{"compound": "Zr₂AgS₄", "space_group": "Fd3̄m, No. 227", "method": "r2SCAN meta-GGA", "a [Å]": 10.72}
{"compound": "Nb₂W₂S₃Se₅", "space_group": "Pm, No. 6", "system": "As substituting for Se (site 1 of 5), 1 in every 10 substituted", "method": "r²SCAN+D3(BJ)", "a [Å]": 5.790, "cell parameter along the b axis [Å]": 3.341, "cell parameter along the c axis [Å]": 12.61, "mean distance between the dopant and its 3 nearest neighbours [Å]": 2.550, "relative variation of the volume per atom [%]": -0.346}
{"compound": "CaBi₂O₆", "space_group": "P4₂/mnm, No. 136", "system": "Mo substituting for Bi, 1 in every 8 substituted", "method": "r2SCAN meta-GGA", "a [Å]": 5.006, "cell parameter along the c axis [Å]": 10.07, "mean distance between the dopant and its 6 nearest neighbours [Å]": 1.934, "relative variation of the volume per atom [%]": -0.685}
{"compound": "EuZn₁₁", "space_group": "I4₁/amd, No. 141", "system": "Li substituting for Zn (site 1 of 3), 1 in every 22 substituted", "method": "GGA-PBEsol", "a [Å]": 10.49, "cell parameter along the c axis [Å]": 6.692, "mean distance between the dopant and its 12 nearest neighbours [Å]": 2.801, "relative variation of the volume per atom [%]": 0.335}
{"compound": "titanite-type CaGe2O5", "space_group": "C2/c", "system": "Mg substituting for Ge (6-fold site), 1 in 8", "method": "r2SCAN meta-GGA", "a [Å]": 6.585, "cell parameter along the b axis [Å]": 8.835, "cell parameter along the c axis [Å]": 7.082, "mean distance between the dopant and its 6 nearest neighbours [Å]": 2.038, "relative variation of the volume per atom [%]": 2.924}
{"compound": "W2CoNi2Si4", "space_group": "Imm2", "method": "r2SCAN meta-GGA", "a [Å]": 3.705, "cell parameter along the b axis [Å]": 5.580, "cell parameter along the c axis [Å]": 12.13, "ρ_calc [g/cm3]": 8.688, "mean distance to the closest neighbouring atom [Å]": 2.337, "mean interatomic distance between tungsten and its 9 nearest neighbouring atoms [Å]": 2.593}
{"compound": "TlSe-type In₀.₅Ga₀.₅Te", "method": "r2SCAN meta-GGA", "a [Å]": 8.533, "cell parameter along the c axis [Å]": 6.784}
{"compound": "Nb₂VW", "space_group": "P4/mmm, No. 123", "system": "Fe substituting for vanadium, 1 in every 8 substituted", "method": "r2SCAN meta-GGA", "remark": "not the ground state; doubtful", "a [Å]": 4.512, "cell parameter along the c axis [Å]": 3.189, "mean distance between the dopant and its 8 nearest neighbours [Å]": 2.731, "relative variation of the volume per atom [%]": -0.620}
{"compound": "LaPd₅P", "space_group": "P4/mmm, No. 123", "system": "Ca substituting for La, 1 in every 4 substituted", "method": "r2SCAN meta-GGA", "a [Å]": 4.055, "cell parameter along the c axis [Å]": 7.182, "mean distance between the dopant and its 12 nearest neighbours [Å]": 2.929, "relative variation of the volume per atom [%]": -1.602}
{"compound": "Na₂SrThTe₄", "space_group": "P2/m, No. 10", "system": "Cl substituting for Te (next to 3 Na, 1 Sr and 2 Th), 1 in every 16 substituted", "method": "HSE06 hybrid DFT", "a [Å]": 7.941, "cell parameter along the b axis [Å]": 4.558, "cell parameter along the c axis [Å]": 7.998, "mean distance between the dopant and its 6 nearest neighbours [Å]": 3.398, "relative variation of the volume per atom [%]": -0.815}
{"compound": "Y₂Hf₃Zn₂", "space_group": "R3m, No. 160", "system": "Ga substituting for Zn (next to 4 Hf, 4 Y and 3 Zn), 1 in every 8 substituted", "method": "r2SCAN meta-GGA", "a [Å]": 4.967, "cell parameter along the c axis [Å]": 22.01, "mean distance between the dopant and its 11 nearest neighbours [Å]": 3.116, "relative variation of the volume per atom [%]": 0.118}
{"compound": "Au₂AgIn₂Sn", "space_group": "P4̄m2, No. 115", "system": "Ni substituting for Au, 1 in every 8 substituted", "method": "r2SCAN meta-GGA", "a [Å]": 4.605, "cell parameter along the c axis [Å]": 6.388, "mean distance between the dopant and its 8 nearest neighbours [Å]": 2.654, "relative variation of the volume per atom [%]": -2.549}